Relaxed structures from a DFT study of P substituting for Ru at the coincidence interface of RuAl(110) with O-terminated α-quartz SiO2(0001)

They can include metastable forms and reference structures, such as a clean host or a free molecule. Learned potentials proposed many of the starting structures, and made any amorphous part.

A periodic cell (Al66O72PRu65Si30), relaxed in r2SCAN with the first 38 atoms held:
234
Lattice="0 8.4365 0 -14.9137 0 0 -0.4803 -0.4658 24.4985" pbc="T T T"
Si -7.204 1.386 21.048
Si -12.244 1.448 21.085
Si -4.684 5.603 21.059
Si -9.737 5.685 21.062
Si -2.287 1.564 21.209
Si -14.626 5.866 21.15
O -5.94 1.934 21.897
O -3.353 5.96 21.913
O -13.342 0.714 22.037
O -10.944 1.733 22.004
O -10.786 4.905 22.041
O -5.75 5.009 22.131
O -13.321 6.007 22.081
O -8.534 6.11 22.073
O -8.107 0.61 22.187
O -1.005 1.626 22.215
O -3.445 1.168 22.319
O -0.766 5.387 22.341
Al -2.356 5.418 23.339
Al -5.171 1.172 23.378
Al -14.395 1.254 23.397
Ru -10.044 3.383 23.498
Ru -6.549 3.363 23.513
Al -11.093 0.989 23.643
Al -8.234 5.227 23.639
Al -11.251 5.661 23.627
Ru -9.485 7.542 23.556
Ru -12.856 7.611 23.581
Ru -3.693 7.573 23.608
Al -8.305 1.555 23.715
Ru -0.801 3.388 23.709
Al -14.129 5.356 23.68
Ru -6.838 7.683 23.672
Al -2.236 1.227 23.808
Ru -3.743 3.349 23.796
Al -5.337 5.646 23.759
Ru -0.823 7.485 23.801
Ru -12.723 3.238 23.884
Ru -6.244 1.719 1.101
Ru -12.244 1.819 1.055
Ru -3.24 5.914 1.107
Ru -9.246 5.962 1.143
Ru -0.34 6.015 1.143
Ru -9.265 1.728 1.185
Ru -0.239 1.704 1.194
Ru -3.337 1.766 1.18
Al -7.773 3.844 1.162
Al -4.844 3.872 1.238
Ru -12.216 5.931 1.182
Ru -6.305 5.968 1.179
Al -10.741 8.052 1.162
Al -4.76 8.058 1.195
Al -1.736 3.824 1.287
Al -13.815 3.9 1.319
Al -10.637 3.879 1.313
Al -13.641 8.064 1.261
Al -7.784 8.07 1.258
Al -1.862 8.11 1.268
Al -13.681 1.73 3.326
Al -10.751 1.744 3.323
Al -7.745 1.724 3.293
Al -4.815 1.747 3.294
Al -1.785 1.734 3.289
Ru -12.232 3.846 3.338
Ru -9.225 3.831 3.341
Ru -3.286 3.841 3.295
Ru -6.291 3.862 3.277
Al -10.721 5.942 3.332
Al -13.715 5.961 3.323
Al -7.798 5.967 3.318
Al -4.754 5.953 3.268
Al -1.796 5.961 3.303
Ru -12.199 8.056 3.321
Ru -9.266 8.068 3.319
Ru -6.265 8.055 3.313
Ru -3.303 8.073 3.297
Ru -0.289 8.065 3.291
Ru -0.298 3.846 3.366
Ru -6.263 1.745 5.413
Ru -0.285 1.744 5.418
Ru -3.289 1.75 5.378
Al -10.79 3.83 5.409
Al -7.708 3.845 5.394
Al -4.778 3.862 5.355
Al -1.815 3.853 5.418
Ru -6.262 5.971 5.398
Ru -3.273 5.972 5.393
Ru -0.309 5.957 5.423
Al -13.758 8.055 5.383
Al -10.682 8.056 5.439
Al -7.792 8.066 5.418
Al -4.755 8.078 5.399
Al -1.776 8.081 5.364
Ru -12.228 1.697 5.485
Ru -9.25 1.746 5.48
Al -13.679 3.85 5.455
Ru -9.252 5.913 5.503
Ru -12.213 5.968 5.494
Al -1.811 1.775 7.447
Al -7.712 1.715 7.534
Al -4.729 1.767 7.522
Ru -9.245 3.792 7.504
Ru -6.267 3.861 7.527
Ru -3.338 3.883 7.484
Ru -0.308 3.852 7.507
Al -13.781 5.914 7.516
Al -7.731 6.016 7.516
Al -4.739 6.006 7.461
Ru -12.286 8.024 7.521
Ru -6.243 8.105 7.467
Ru -3.2 8.093 7.471
Al -10.771 1.699 7.614
Al -13.732 1.773 7.558
Al -10.708 5.943 7.645
Al -1.793 5.976 7.551
Ru -0.278 8.079 7.567
Ru -12.161 3.825 7.704
Ru -9.293 8.052 7.713
Al -1.857 3.988 9.443
Al -4.682 8.236 9.41
Ru -7.868 4.017 9.52
Al -13.956 3.845 9.632
Ru -6.172 6.006 9.592
Ru -13.64 8.08 9.641
Al -7.431 8.17 9.615
Ru -9.188 1.701 9.678
Ru -0.41 1.741 9.656
Ru -6.209 1.86 9.708
Al -4.73 3.872 9.656
Ru -12.383 5.888 9.674
Ru -3.363 6.047 9.744
Al -1.787 8.028 9.671
Ru -11.066 8.128 9.722
Ru -3.135 1.808 9.755
Ru -10.432 3.992 9.763
Ru -0.302 5.975 9.805
Ru -12.317 1.838 9.885
Ru -9.068 6.192 9.939
P -9.26 8.208 11.177
Ru -12.185 3.678 11.447
Al -7.648 2.563 11.546
Al -10.898 6.073 11.567
Al -4.871 6.741 11.575
Al -4.716 1.561 11.698
Al -1.484 2.616 11.714
Al -7.365 5.65 11.706
Al -1.969 5.68 11.726
Al -14.096 1.096 11.757
Al -13.65 6.266 11.929
Al -10.534 1.784 12.017
O -4.801 -0.091 12.624
O -2.274 3.995 12.658
O -7.389 4.148 12.714
O -14.463 8.01 12.809
O -14.912 2.384 12.925
O -8.985 2.389 12.883
O -13.47 4.637 12.901
O -11.894 6.727 12.945
O -6.438 6.6 12.952
O -4.514 2.603 13.09
O -1.844 6.686 13.134
O -10.96 0.76 13.359
Si -3.473 3.597 13.756
Si -0.829 7.678 13.84
Si -5.835 7.844 13.812
Si -14.046 3.452 13.866
Si -8.415 3.57 13.854
Si -11.359 7.83 14.049
O -6.872 0.524 14.334
O -4.215 4.926 14.31
O -1.65 0.55 14.358
O -9.511 4.621 14.381
O -12.951 2.566 14.695
O -14.982 4.27 14.898
O -10.162 7.085 14.891
O -2.716 2.889 14.995
O -12.485 -0.107 15.112
O -7.564 2.968 15.075
O -15.075 6.958 15.121
O -5.025 7.278 15.088
Si -7.12 1.509 15.618
Si -2.111 1.521 15.577
Si -9.641 5.726 15.59
Si -4.505 5.837 15.62
Si -12.377 1.407 15.701
Si -14.682 5.571 15.818
O -10.85 1.729 16.168
O -13.119 5.623 16.195
O -8.166 5.896 16.227
O -5.744 1.67 16.429
O -0.811 1.894 16.441
O -3.125 6.037 16.427
O -8.319 0.964 16.544
O -3.216 0.859 16.555
O -5.645 5.199 16.583
O -10.64 5.191 16.746
O -13.257 1.333 17.049
O -0.631 5.406 17.16
Si -9.735 1.293 17.27
Si -7.072 5.414 17.332
Si -4.567 1.133 17.398
Si -12.1 5.402 17.423
Si -14.748 1.424 17.622
Si -2.162 5.542 17.622
O -10.14 -0.07 18.041
O -4.998 -0.26 18.073
O -7.504 4.038 18.065
O -2.627 4.089 18.119
O -0.36 0.013 18.203
O -9.588 2.505 18.33
O -12.582 4.1 18.254
O -12.088 6.669 18.427
O -6.984 6.56 18.466
O -4.35 2.212 18.585
O -14.716 2.533 18.792
O -2.194 6.617 18.828
Si -8.584 3.474 19.148
Si -6.023 7.628 19.195
Si -11.123 7.742 19.165
Si -3.554 3.436 19.254
Si -13.623 3.571 19.376
Si -1.234 7.786 19.383
O -6.888 0.394 19.814
O -11.99 0.505 19.799
O -4.545 4.552 19.837
O -9.353 4.72 19.817
O -14.484 4.789 19.981
O -2.188 0.449 20.068
O -7.913 2.658 20.355
O -10.318 7.026 20.363
O -5.203 6.978 20.405
O -2.622 2.958 20.495
O -15.142 7.243 20.516
O -12.807 2.87 20.566

A periodic cell (Al66O72PRu65Si30), relaxed in r2SCAN with the first 38 atoms held:
234
Lattice="0 8.4365 0 -14.9137 0 0 -0.4803 -0.4658 24.4985" pbc="T T T"
Si -7.204 1.386 21.048
Si -12.244 1.448 21.085
Si -4.684 5.603 21.059
Si -9.737 5.685 21.062
Si -2.287 1.564 21.209
Si -14.626 5.866 21.15
O -5.94 1.934 21.897
O -3.353 5.96 21.913
O -13.342 0.714 22.037
O -10.944 1.733 22.004
O -10.786 4.905 22.041
O -5.75 5.009 22.131
O -13.321 6.007 22.081
O -8.534 6.11 22.073
O -8.107 0.61 22.187
O -1.005 1.626 22.215
O -3.445 1.168 22.319
O -0.766 5.387 22.341
Al -2.356 5.418 23.339
Al -5.171 1.172 23.378
Al -14.395 1.254 23.397
Ru -10.044 3.383 23.498
Ru -6.549 3.363 23.513
Al -11.093 0.989 23.643
Al -8.234 5.227 23.639
Al -11.251 5.661 23.627
Ru -9.485 7.542 23.556
Ru -12.856 7.611 23.581
Ru -3.693 7.573 23.608
Al -8.305 1.555 23.715
Ru -0.801 3.388 23.709
Al -14.129 5.356 23.68
Ru -6.838 7.683 23.672
Al -2.236 1.227 23.808
Ru -3.743 3.349 23.796
Al -5.337 5.646 23.759
Ru -0.823 7.485 23.801
Ru -12.723 3.238 23.884
Ru -6.245 1.72 1.104
Ru -12.248 1.818 1.052
Ru -3.245 5.913 1.112
Ru -9.246 5.96 1.141
Ru -0.346 6.012 1.142
Ru -9.265 1.73 1.183
Ru -0.246 1.706 1.195
Ru -3.341 1.764 1.185
Al -7.77 3.844 1.166
Al -4.848 3.87 1.246
Ru -12.218 5.93 1.179
Ru -6.305 5.967 1.18
Al -10.743 8.052 1.16
Al -4.764 8.057 1.198
Al -1.744 3.823 1.291
Al -13.818 3.898 1.323
Al -10.638 3.878 1.312
Al -13.65 8.065 1.26
Al -7.784 8.07 1.257
Al -1.863 8.109 1.277
Al -13.696 1.735 3.318
Al -10.761 1.745 3.304
Al -7.74 1.725 3.291
Al -4.819 1.746 3.307
Al -1.793 1.733 3.295
Ru -9.226 3.83 3.347
Ru -3.297 3.839 3.311
Ru -12.23 3.851 3.334
Ru -6.296 3.861 3.296
Al -10.722 5.949 3.314
Al -13.73 5.963 3.312
Al -7.796 5.969 3.311
Al -4.758 5.951 3.271
Al -1.806 5.963 3.302
Ru -12.209 8.061 3.314
Ru -9.269 8.073 3.315
Ru -6.269 8.056 3.318
Ru -3.313 8.073 3.305
Ru -0.294 8.066 3.307
Ru -0.309 3.847 3.366
Ru -12.237 1.718 5.444
Ru -6.274 1.743 5.427
Ru -3.295 1.743 5.398
Ru -0.3 1.749 5.42
Al -10.776 3.843 5.433
Al -7.727 3.848 5.436
Al -1.826 3.848 5.436
Al -13.683 3.853 5.446
Al -4.79 3.854 5.398
Ru -12.226 5.969 5.445
Ru -6.266 5.96 5.396
Ru -3.282 5.967 5.402
Ru -0.324 5.954 5.416
Al -13.748 8.06 5.412
Al -10.719 8.064 5.441
Al -7.792 8.069 5.423
Al -4.781 8.073 5.416
Al -1.79 8.08 5.375
Ru -9.256 1.75 5.455
Ru -9.258 5.936 5.466
Al -10.797 1.726 7.532
Al -7.743 1.718 7.528
Al -13.718 1.792 7.514
Al -4.749 1.76 7.534
Al -1.805 1.762 7.49
Ru -3.334 3.873 7.518
Ru -0.29 3.857 7.511
Al -13.756 5.915 7.462
Al -7.724 5.988 7.481
Al -4.763 5.98 7.467
Ru -6.279 8.09 7.508
Ru -3.236 8.08 7.477
Ru -9.223 3.841 7.592
Ru -6.297 3.84 7.596
Al -10.754 5.963 7.555
Al -1.802 5.973 7.567
Ru -12.298 8.062 7.579
Ru -0.306 8.067 7.576
Ru -12.159 3.855 7.699
Ru -9.327 8.066 7.681
P -13.783 8.076 9.374
Al -4.708 8.193 9.426
Al -1.794 3.97 9.455
Ru -9.273 1.676 9.603
Al -13.895 3.846 9.619
Ru -9.133 5.992 9.606
Ru -6.207 5.953 9.596
Ru -0.31 1.628 9.702
Ru -6.219 1.782 9.723
Al -4.762 3.84 9.691
Ru -7.85 3.868 9.706
Ru -12.357 6.034 9.664
Al -1.913 8.041 9.681
Al -7.555 8.084 9.672
Ru -12.302 1.552 9.846
Ru -3.151 1.818 9.761
Ru -10.454 3.856 9.823
Ru -3.376 6.004 9.764
Ru -0.236 6.088 9.812
Ru -10.897 8.027 9.83
Ru -12.226 3.56 11.433
Al -7.802 1.86 11.535
Ru -9.239 7.866 11.511
Al -10.803 5.882 11.616
Al -4.865 6.717 11.604
Al -4.648 1.568 11.719
Al -1.519 2.526 11.705
Al -1.928 5.66 11.723
Al -7.563 5.889 11.745
Al -14.064 1.162 11.832
Al -10.506 1.802 11.967
Al -13.584 6.148 11.965
O -2.242 3.973 12.639
O -4.651 -0.041 12.652
O -14.448 8.036 12.749
O -7.612 4.545 12.843
O -8.928 2.385 12.899
O -13.477 4.567 12.902
O -11.978 6.635 12.921
O -6.28 6.68 12.877
O -14.929 2.365 13.008
O -10.441 0.367 13.086
O -4.523 2.657 13.08
O -1.77 6.64 13.142
Si -3.446 3.613 13.745
Si -8.412 3.626 13.836
Si -0.782 7.686 13.806
Si -5.717 7.894 13.806
Si -14.071 3.454 13.918
Si -11.253 7.7 13.938
O -6.811 0.537 14.295
O -1.659 0.524 14.327
O -4.154 4.955 14.31
O -9.654 4.387 14.556
O -12.361 0.069 14.795
O -12.937 2.648 14.77
O -14.979 4.325 14.929
O -10.242 6.924 14.943
O -2.696 2.875 14.973
O -7.455 2.997 14.988
O -14.984 7.017 15.099
O -4.973 7.302 15.106
Si -2.088 1.505 15.549
Si -7.075 1.547 15.569
Si -4.473 5.848 15.624
Si -12.338 1.43 15.668
Si -9.676 5.587 15.652
Si -14.644 5.631 15.83
O -10.823 1.725 16.158
O -13.078 5.67 16.216
O -8.174 5.823 16.209
O -5.711 1.666 16.412
O -0.761 1.865 16.386
O -3.102 6.043 16.445
O -8.293 1 16.482
O -3.18 0.863 16.557
O -5.625 5.207 16.569
O -10.619 5.158 16.891
O -13.239 1.165 16.978
O -0.6 5.486 17.171
Si -9.693 1.299 17.25
Si -7.056 5.409 17.316
Si -4.539 1.14 17.389
Si -12.099 5.416 17.474
Si -14.717 1.371 17.575
Si -2.136 5.556 17.634
O -10.109 -0.06 18.033
O -4.967 -0.243 18.087
O -7.46 4.048 18.094
O -2.574 4.091 18.124
O -0.377 -0.008 18.183
O -9.547 2.509 18.31
O -12.609 4.113 18.277
O -6.977 6.591 18.418
O -12.096 6.697 18.459
O -4.325 2.231 18.566
O -14.666 2.491 18.735
O -2.199 6.609 18.858
Si -8.564 3.482 19.15
Si -3.527 3.446 19.246
Si -6.017 7.636 19.182
Si -11.097 7.762 19.163
Si -13.643 3.557 19.385
Si -1.233 7.783 19.386
O -6.885 0.4 19.808
O -11.962 0.53 19.79
O -4.52 4.56 19.831
O -9.348 4.719 19.82
O -14.525 4.759 19.997
O -2.179 0.449 20.07
O -7.916 2.66 20.366
O -10.301 7.035 20.362
O -5.221 6.969 20.4
O -2.61 2.959 20.495
O -15.123 7.245 20.506
O -12.829 2.867 20.581

A periodic cell (Al66O72PRu65Si30), relaxed in r2SCAN with the first 38 atoms held:
234
Lattice="0 8.4365 0 -14.9137 0 0 -0.4803 -0.4658 24.4985" pbc="T T T"
Si -7.204 1.386 21.048
Si -12.244 1.448 21.085
Si -4.684 5.603 21.059
Si -9.737 5.685 21.062
Si -2.287 1.564 21.209
Si -14.626 5.866 21.15
O -5.94 1.934 21.897
O -3.353 5.96 21.913
O -13.342 0.714 22.037
O -10.944 1.733 22.004
O -10.786 4.905 22.041
O -5.75 5.009 22.131
O -13.321 6.007 22.081
O -8.534 6.11 22.073
O -8.107 0.61 22.187
O -1.005 1.626 22.215
O -3.445 1.168 22.319
O -0.766 5.387 22.341
Al -2.356 5.418 23.339
Al -5.171 1.172 23.378
Al -14.395 1.254 23.397
Ru -10.044 3.383 23.498
Ru -6.549 3.363 23.513
Al -11.093 0.989 23.643
Al -8.234 5.227 23.639
Al -11.251 5.661 23.627
Ru -9.485 7.542 23.556
Ru -12.856 7.611 23.581
Ru -3.693 7.573 23.608
Al -8.305 1.555 23.715
Ru -0.801 3.388 23.709
Al -14.129 5.356 23.68
Ru -6.838 7.683 23.672
Al -2.236 1.227 23.808
Ru -3.743 3.349 23.796
Al -5.337 5.646 23.759
Ru -0.823 7.485 23.801
Ru -12.723 3.238 23.884
Ru -6.244 1.726 1.104
Ru -12.243 1.825 1.055
Ru -3.241 5.919 1.109
Ru -9.244 5.971 1.143
Ru -0.342 6.021 1.142
Ru -9.265 1.737 1.184
Ru -0.244 1.709 1.192
Ru -3.34 1.77 1.18
Al -7.772 3.851 1.163
Al -4.847 3.879 1.242
Ru -12.218 5.939 1.18
Ru -6.305 5.976 1.181
Al -10.739 8.058 1.163
Al -4.763 8.063 1.199
Al -1.735 3.83 1.286
Al -13.814 3.906 1.322
Al -10.638 3.89 1.314
Al -13.644 8.071 1.261
Al -7.782 8.081 1.262
Al -1.866 8.115 1.275
Al -13.689 1.748 3.306
Al -7.74 1.746 3.294
Al -1.788 1.741 3.287
Al -10.748 1.768 3.317
Al -4.818 1.762 3.3
Ru -12.23 3.869 3.342
Ru -9.223 3.856 3.343
Ru -6.295 3.878 3.284
Ru -3.284 3.85 3.294
Al -13.723 5.977 3.32
Al -10.72 5.968 3.324
Al -7.794 5.991 3.316
Al -4.757 5.963 3.272
Al -1.801 5.972 3.306
Ru -12.2 8.075 3.318
Ru -9.265 8.097 3.324
Ru -6.265 8.075 3.326
Ru -3.311 8.081 3.308
Ru -0.292 8.073 3.296
Ru -0.3 3.858 3.369
Al -4.77 3.873 5.346
Ru -12.245 1.733 5.44
Ru -3.293 1.748 5.379
Ru -6.265 1.765 5.431
Ru -0.286 1.751 5.407
Al -10.765 3.875 5.415
Al -7.72 3.882 5.41
Al -1.824 3.855 5.419
Ru -6.267 5.99 5.408
Ru -3.277 5.978 5.4
Ru -0.312 5.962 5.43
Al -13.755 8.068 5.394
Al -10.702 8.104 5.448
Al -7.79 8.101 5.44
Al -4.776 8.086 5.432
Al -1.779 8.084 5.373
Ru -9.233 1.786 5.481
Al -13.678 3.868 5.463
Ru -12.224 5.998 5.483
Ru -9.257 5.989 5.479
Al -1.809 1.764 7.433
Al -4.715 1.742 7.521
Al -13.736 1.779 7.548
Al -10.79 1.84 7.459
Ru -0.313 3.843 7.502
Ru -6.227 3.865 7.518
Ru -3.35 3.87 7.492
Al -13.775 5.941 7.518
Al -4.753 6.02 7.463
Al -7.746 6.052 7.508
Ru -6.297 8.134 7.541
Ru -3.205 8.076 7.486
Al -7.739 1.785 7.556
Ru -9.206 3.937 7.554
Al -10.73 6.032 7.574
Al -1.798 5.958 7.56
Ru -12.301 8.119 7.563
Ru -0.279 8.074 7.569
Ru -12.163 3.883 7.701
Ru -9.356 8.209 7.785
Al -1.866 3.933 9.444
Al -4.681 8.189 9.427
Al -14.004 3.697 9.63
Ru -7.671 3.855 9.579
Ru -6.219 5.943 9.59
P -9.831 1.184 9.707
Ru -0.411 1.638 9.668
Ru -6.171 1.812 9.709
Al -4.698 3.843 9.694
Ru -12.32 5.577 9.714
Ru -9.168 5.904 9.673
Ru -13.646 7.868 9.695
Al -1.786 7.95 9.677
Al -7.509 8.08 9.728
Ru -12.262 1.641 9.779
Ru -3.102 1.758 9.754
Ru -0.309 5.88 9.794
Ru -3.387 6.008 9.755
Ru -11.162 7.729 9.793
Ru -10.213 3.489 9.854
Al -8.026 1.965 11.288
Ru -9.303 7.965 11.435
Ru -12.273 3.555 11.457
Al -4.875 6.704 11.592
Al -4.642 1.549 11.703
Al -1.443 2.571 11.735
Al -1.974 5.625 11.725
Al -10.755 5.749 11.659
Al -14.029 1.07 11.756
Al -7.601 5.927 11.753
Al -13.564 6.231 11.971
Al -10.686 1.883 12.198
O -4.66 -0.049 12.644
O -2.254 3.959 12.654
O -8.992 2.421 12.806
O -7.643 4.578 12.847
O -14.432 7.977 12.802
O -13.529 4.595 12.892
O -11.915 6.578 12.945
O -6.277 6.665 12.863
O -14.925 2.33 12.968
O -10.474 0.373 13.124
O -4.535 2.64 13.061
O -1.787 6.626 13.126
Si -3.463 3.582 13.749
Si -8.426 3.613 13.799
Si -0.794 7.639 13.83
Si -5.717 7.874 13.801
Si -14.055 3.422 13.88
Si -11.24 7.663 13.969
O -6.824 0.487 14.308
O -4.166 4.92 14.323
O -1.65 0.487 14.356
O -9.664 4.353 14.557
O -12.929 2.597 14.735
O -12.353 0.005 14.845
O -7.474 2.947 14.926
O -14.963 4.248 14.938
O -10.19 6.908 14.946
O -2.711 2.835 14.967
O -15.02 6.944 15.119
O -4.96 7.278 15.092
Si -7.083 1.521 15.554
Si -2.095 1.478 15.562
Si -4.462 5.832 15.628
Si -12.343 1.399 15.669
Si -9.659 5.556 15.655
Si -14.645 5.56 15.834
O -10.829 1.713 16.155
O -13.077 5.63 16.212
O -8.155 5.778 16.206
O -5.719 1.668 16.396
O -0.781 1.859 16.405
O -3.082 6.031 16.433
O -8.296 0.999 16.486
O -3.194 0.844 16.567
O -5.606 5.202 16.592
O -10.612 5.147 16.892
O -13.249 1.169 16.98
O -0.593 5.419 17.183
Si -9.697 1.297 17.251
Si -7.044 5.391 17.327
Si -4.558 1.135 17.385
Si -12.095 5.404 17.473
Si -14.725 1.369 17.584
Si -2.13 5.534 17.633
O -10.111 -0.06 18.036
O -4.994 -0.25 18.074
O -7.449 4.029 18.102
O -2.599 4.078 18.119
O -0.374 -0.015 18.19
O -9.554 2.511 18.307
O -12.599 4.106 18.288
O -6.988 6.576 18.427
O -12.096 6.695 18.446
O -4.347 2.222 18.568
O -14.667 2.489 18.744
O -2.189 6.596 18.85
Si -3.544 3.436 19.246
Si -8.566 3.477 19.151
Si -6.029 7.629 19.182
Si -11.102 7.758 19.161
Si -13.642 3.556 19.39
Si -1.236 7.777 19.387
O -6.891 0.395 19.811
O -11.967 0.528 19.789
O -4.53 4.554 19.835
O -9.345 4.72 19.818
O -14.523 4.76 19.997
O -2.183 0.443 20.073
O -7.924 2.655 20.37
O -10.307 7.031 20.36
O -5.218 6.968 20.395
O -2.618 2.954 20.489
O -15.126 7.245 20.511
O -12.83 2.867 20.588

A slab (Al66O72PRu65Si30, net moment 0.3 μB), relaxed in r2SCAN with the first 38 atoms held:
234
Lattice="0 8.4365 0 -14.9137 0 0 0 0 36.77" pbc="T T F"
Si -7.204 1.386 15.148
Si -12.244 1.448 15.185
Si -4.684 5.603 15.159
Si -9.737 5.685 15.162
Si -14.626 5.866 15.25
Si -2.287 1.564 15.309
O -5.94 1.934 15.997
O -3.353 5.96 16.013
O -13.342 0.714 16.137
O -10.944 1.733 16.104
O -10.786 4.905 16.141
O -5.75 5.009 16.231
O -13.321 6.007 16.181
O -8.534 6.11 16.173
O -8.107 0.61 16.287
O -1.005 1.626 16.315
O -3.445 1.168 16.419
O -0.766 5.387 16.441
Al -2.356 5.418 17.439
Al -5.171 1.172 17.478
Al -14.395 1.254 17.497
Ru -10.044 3.383 17.598
Ru -6.549 3.363 17.613
Al -11.093 0.989 17.743
Al -8.234 5.227 17.739
Al -11.251 5.661 17.727
Ru -9.485 7.542 17.656
Ru -12.856 7.611 17.681
Ru -3.693 7.573 17.708
Al -8.305 1.555 17.815
Ru -0.801 3.388 17.809
Al -14.129 5.356 17.78
Ru -6.838 7.683 17.772
Al -2.236 1.227 17.909
Ru -3.743 3.349 17.896
Al -5.337 5.646 17.859
Ru -0.823 7.485 17.901
Ru -12.723 3.238 17.984
O -13.852 2.838 6.517
O -3.942 2.789 6.521
O -1.364 6.989 6.505
O -8.907 2.719 6.586
O -11.407 6.955 6.597
O -6.419 6.985 6.592
O -14.807 1.983 7.497
O -4.862 2.012 7.597
O -12.311 6.102 7.625
O -2.321 6.217 7.552
O -9.785 1.904 7.669
O -7.321 6.194 7.672
Si -13.894 3.189 8.094
Si -8.885 3.176 8.137
Si -3.904 3.239 8.073
Si -6.386 7.439 8.143
Si -1.37 7.437 8.057
Si -11.425 7.354 8.165
O -2.024 0.365 8.55
O -9.602 4.502 8.648
O -4.53 4.608 8.583
O -12.162 0.229 8.694
O -7.047 0.356 8.652
O -14.597 4.505 8.655
O -2.67 2.876 9.045
O -12.681 2.799 9.082
O -7.62 2.884 9.101
O -10.179 7.028 9.141
O -5.139 7.108 9.112
O -0.157 7.074 9.058
Si -2.125 1.498 9.686
Si -14.579 5.692 9.74
Si -4.608 5.717 9.746
Si -12.165 1.428 9.769
Si -7.102 1.506 9.777
Si -9.632 5.644 9.784
O -10.678 1.659 10.346
O -13.098 5.897 10.349
O -0.685 1.807 10.356
O -8.163 5.87 10.413
O -3.164 5.987 10.425
O -5.651 1.749 10.451
O -3.145 0.978 10.832
O -8.156 1.051 10.917
O -5.642 5.191 10.875
O -13.168 1.052 10.992
O -10.643 5.183 10.966
O -0.664 5.326 10.961
Si -4.581 1.187 11.531
Si -9.639 1.252 11.516
Si -7.1 5.387 11.538
Si -14.644 1.339 11.579
Si -12.116 5.461 11.561
Si -2.138 5.508 11.582
O -5.074 8.215 12.143
O -0.334 0.001 12.245
O -7.546 3.987 12.212
O -2.606 4.08 12.176
O -10.072 8.299 12.213
O -12.646 4.135 12.306
O -9.653 2.457 12.591
O -12.093 6.667 12.632
O -4.419 2.252 12.74
O -14.619 2.487 12.719
O -7.03 6.534 12.672
O -2.111 6.602 12.781
Si -8.616 3.459 13.312
Si -3.534 3.455 13.337
Si -6.039 7.633 13.307
Si -11.106 7.739 13.321
Si -13.642 3.555 13.438
Si -1.216 7.783 13.425
O -6.902 0.408 13.913
O -11.974 0.524 13.895
O -4.506 4.581 13.928
O -9.375 4.741 13.912
O -14.522 4.74 14.098
O -2.161 0.431 14.164
O -7.92 2.687 14.529
O -5.181 6.995 14.503
O -10.321 7.054 14.542
O -12.827 2.853 14.633
O -2.597 2.951 14.567
O -0.221 7.22 14.566
Ru -12.735 1.353 19.646
Ru -6.718 1.247 19.7
Ru -3.723 5.441 19.716
Ru -9.725 5.49 19.736
Ru -0.832 5.541 19.747
Al -11.222 7.582 19.749
Ru -0.734 1.232 19.798
Ru -9.741 1.259 19.775
Ru -3.822 1.292 19.786
Al -8.244 3.375 19.757
Al -5.325 3.401 19.85
Ru -12.702 5.44 19.759
Ru -6.782 5.498 19.777
Al -5.236 7.583 19.8
Al -14.322 3.422 19.929
Al -11.106 3.402 19.91
Al -2.23 3.35 19.898
Al -14.14 7.592 19.855
Al -8.262 7.598 19.858
Al -2.346 7.637 19.881
Al -8.212 1.246 21.872
Al -14.189 1.265 21.92
Al -11.244 1.278 21.89
Al -5.288 1.276 21.914
Al -2.281 1.258 21.909
Ru -12.717 3.38 21.917
Ru -9.693 3.365 21.932
Ru -6.778 3.383 21.894
Ru -3.776 3.369 21.925
Al -14.221 5.491 21.899
Al -11.209 5.476 21.898
Al -8.256 5.505 21.899
Al -5.244 5.475 21.877
Al -2.289 5.491 21.928
Ru -12.695 7.592 21.892
Ru -9.754 7.602 21.904
Ru -6.733 7.587 21.914
Ru -3.791 7.596 21.923
Ru -0.782 7.593 21.918
Ru -0.8 3.374 21.977
Ru -12.726 1.251 24.027
Ru -9.724 1.28 24.007
Ru -6.755 1.266 24.025
Ru -3.776 1.269 24.022
Ru -0.786 1.258 24.038
Al -14.176 3.373 24.038
Al -11.246 3.374 24.003
Al -8.206 3.378 24.035
Al -5.295 3.372 24.008
Ru -12.73 5.495 24.02
Ru -9.728 5.469 24.021
Ru -6.742 5.485 24.013
Ru -3.785 5.483 24.025
Ru -0.783 5.492 24.038
Al -14.214 7.592 24.02
Al -11.228 7.592 24.012
Al -8.249 7.591 23.998
Al -5.252 7.596 24.041
Al -2.284 7.592 24.023
Al -2.292 3.376 24.052
Al -11.232 1.296 26.027
Al -11.242 5.456 26.029
Al -8.234 1.24 26.092
Al -14.194 1.282 26.147
Al -5.265 1.26 26.142
Al -2.283 1.265 26.117
Ru -3.839 3.376 26.106
Ru -0.746 3.377 26.136
Al -14.19 5.47 26.147
Al -8.225 5.512 26.088
Al -5.27 5.492 26.144
Al -2.283 5.487 26.118
Ru -6.749 7.595 26.127
Ru -3.741 7.593 26.15
Ru -12.636 3.374 26.226
Ru -9.697 3.377 26.197
Ru -6.822 3.375 26.229
Ru -12.757 7.596 26.226
Ru -9.801 7.592 26.179
Ru -0.753 7.593 26.195
Al -2.329 3.375 27.998
P -11.309 7.593 28.014
Ru -9.782 5.566 28.15
Ru -12.603 1.185 28.238
Ru -9.781 1.184 28.151
Al -14.197 3.375 28.212
Al -5.254 3.376 28.217
Ru -12.606 5.565 28.237
Al -8.148 7.594 28.163
Al -5.262 7.595 28.162
Ru -6.794 1.298 28.301
Ru -3.745 1.26 28.34
Ru -0.821 1.3 28.302
Ru -6.795 5.454 28.302
Ru -3.745 5.491 28.34
Ru -0.82 5.451 28.305
Al -2.24 7.594 28.258
Ru -11.023 3.377 28.402
Ru -8.45 3.375 28.384
Ru -14.274 7.593 28.446
Ru -10.106 7.594 30.037
Al -8.352 0.912 30.184
Al -14.145 1.183 30.175
Al -5.289 1.221 30.151
Al -2.259 1.985 30.245
Al -2.261 4.765 30.245
Al -5.289 5.532 30.15
Al -14.144 5.569 30.179
Al -8.353 5.84 30.182
Al -11.136 1.548 30.339
Ru -12.818 3.376 30.282
Al -11.14 5.207 30.339
